Calculated properties

formula  system  functional  remark  result
freestanding (001)-oriented tetragonal HfO₂ (P42/nmc) thin film with a thickness of 6 cation layers  indexed with a = 3.6 Å, b = 3.6 Å, c = 5.2 Å, O adatoms in a peroxo configuration, 2 per 25 Å² cell on each face  LDA on r²SCAN+rVV10 geometries  not checked against measurements; it may have no barrier to the lower form; only metastable  surface energy (mean of both faces, relative to the crystal and free O2 at 0 K) 1.58 J/m²; energy relative to the bulk monoclinic (P21/c) phase and free O2 at 0 K 533.3 meV per cation; energy change from the bare film (per O added as a peroxide, taking up O2, negative if favorable) -0.131 eV; magnitude of the difference between its faces' vacuum levels 1.40 eV
freestanding (001)-oriented tetragonal ZrO₂ (P42/nmc) thin film with a thickness of 6 cation layers  2 adsorbed NH₃ per face per 26 Å² surface unit cell, indices based on a 3.6 × 3.6 × 5.2 Å unit cell  one-shot HSE06 on r²SCAN+rVV10 orbitals and geometries  not checked against measurements; it may have no barrier to the lower form; only metastable  surface energy (mean of both faces, relative to the crystal and free NH3 at 0 K) 0.47 J/m²; energy relative to the bulk monoclinic (P21/c) phase and free NH3 at 0 K 223.2 meV per cation; energy change from the bare film (per NH3 taken up, negative if favorable) -0.644 eV